First-principles data

1. Ge(111):H (1 H per top Ge), etch step (*Ge)3GeCl + HCl(g) → (*Ge)2GeCl2 + *GeH (HCl breaking the Ge-Ge back bond), periodic slab with a lateral area of 1.25 nm²: r2SCAN+rVV10 (remark: not checked against measurements) binding energy of the reactant to the surface (negative if bound) -0.23 eV, reaction energy from separated reactants to product 0.47 eV
2. fluorinated α-Al2O3(0001), with 15.3 F per nm², ligand transfer F* + Si(CH3)3(OCH3) → OCH3* + SiF(CH3)3, which hands OCH3 to a top Al atom (originally bonded to 3 O and 3 F), 1.37 nm² cell: ωB97M-V//r2SCAN+rVV10 (remark: not checked against measurements) initial-state adsorption energy E_ads (negative values indicate binding) -0.45 eV, ΔE_rxn (separated reactants → separated products, lowest-energy surface configuration found) -0.44 eV
3. hydroxylated monoclinic HfO2(-111), with 2.3 terminal OH and 2.3 bridging OH per nm², reaction O-H* + ZrBr4 → O-ZrBr3* + HBr (first ligand exchange), 1.31 nm² cell: RPBE//r2SCAN+rVV10 (remark: not checked against measurements; includes a rearrangement of the surface; other bonds change too) initial-state adsorption energy ΔE_ads (negative if energetically favourable) -0.38 eV
4. otherwise passivated Si(001)-(2×1):H surface, reaction GeH3SiH3(g) → GeH3* + SiH3* (dissociative adsorption) at the two atoms of one dimer (bare Si and bare Si), periodic cell with a 2.36 nm² cross section: RPBE//r2SCAN+rVV10 (remark: not checked against measurements) initial-state adsorption energy ΔE_ads (negative if energetically favourable) 0.21 eV, reaction energy relative to the separated reactants -1.88 eV
5. α-cristobalite SiO2(101) with 4.9 single silanols per nm², etch step (*O)SiF2(CH3) + HCl(g) → *OH + SiClF2(CH3)(g) (HCl breaking the last Si-O back bond), 1.63 nm² cell: HSE06-D3(BJ)//r2SCAN+rVV10 (remark: not checked against measurements) binding energy of the reactant to the surface (negative if bound) -0.38 eV, net energy change from isolated reactants to isolated products 0.52 eV, energy of the adsorbed products relative to the separated reactants 0.14 eV, energy required to desorb the volatile reaction product 0.38 eV
6. Co(0001) surface, no adsorbates or surface termination groups, reaction Si2H6 → SiH3* + SiH3* (dissociative adsorption), 0.84 nm² slab cell: RPBE//r2SCAN+rVV10 (remark: not checked against measurements) binding energy before reaction (negative if bound) -2.04 eV, reaction energy relative to the separated reactants -1.84 eV
7. clean GaSb (110), reaction H2O(g) → OH* + H* (dissociative adsorption; OH goes to the Ga atom and H to the Sb atom) at two bonded surface atoms (bare Ga and bare Sb), 1.58 nm² slab cell: rev-vdW-DF2//r2SCAN+rVV10 (remark: not checked against measurements) binding energy before reaction (negative if bound) -0.68 eV, reaction energy relative to the separated reactants 0.09 eV
8. zb-ZnS(110), bare, etch step *ZnCl + HCl(g) → *ZnCl-Cl + H (on 1 S) (HCl splitting its H-Cl bond; once the site has reacted with 1 HCl), lateral cell area of 1.22 nm²: RPBE//r2SCAN+rVV10 (remark: not checked against measurements) initial-state adsorption energy E_ads (negative values indicate binding) -0.15 eV, reaction energy from the separated reactants to the product 0.27 eV
9. a-AlOF, ligand transfer F* + AlCl2(CH3) → Cl* + AlFCl(CH3), which hands Cl to a top Al atom (originally bonded to 4 F and 2 O), lateral cell area of 1.39 nm²: HSE06-D3(BJ)//r2SCAN+rVV10 (remark: not checked against measurements; one site of one small amorphous model; the starting site has a lower form) initial-state adsorption energy E_ads (negative values indicate binding) -1.71 eV, energy of reaction between the separated reactants and the separated products 0.03 eV, reaction energy before product desorption, relative to the separated reactants -1.51 eV, reaction energy of the product desorption step 1.53 eV
10. bare TiO2 anatase (101), reaction Sn(NMe2)4 → Sn(NMe2)3* + NMe2* (dissociative adsorption), periodic cell with a 1.16 nm² cross section: HSE06-D3(BJ)//r2SCAN+rVV10 (remark: not checked against measurements) initial-state adsorption energy ΔE_ads (negative if energetically favourable) -2.53 eV, reaction energy relative to the separated reactants -2.59 eV, reaction energy from the separated reactants to the product, at the best site found -2.94 eV
11. (100) facet of LiF, ligand transfer F* + SiBr(CH3)3 → Br* + SiF(CH3)3, which hands Br to a top Li atom (originally bonded to 5 F), lateral cell area of 1.18 nm²: rev-vdW-DF2//r2SCAN+rVV10 (remark: not checked against measurements) initial-state adsorption energy E_ads (negative values indicate binding) -0.24 eV, reaction energy before product desorption, relative to the separated reactants 0.37 eV, ΔE_rxn (separated reactants → separated products, lowest-energy surface configuration found) 0.03 eV
12. bare InP(110), reaction NH3 → NH2* + H* (dissociative adsorption), 1.47 nm² cell: r2SCAN+rVV10 (remark: not checked against measurements) binding energy before reaction (negative if bound) -1.27 eV, reaction energy relative to the separated reactants 0.50 eV, reaction energy at the most stable site found, from separated reactants to product -0.17 eV